Computed values

Within HSE06-D3//r²SCAN+rVV10, (1,5-cyclooctadiene)dimethylplatinum adsorbed on α-cristobalite SiO2(101) with 4.9 single silanols per nm² (adsorbed as the whole molecule, 0.61 per square nanometre) (remark: the same calculation in r2SCAN+rVV10 missed its lab check) is found to have a ΔE_ads (negative means binding) of -1.01 eV.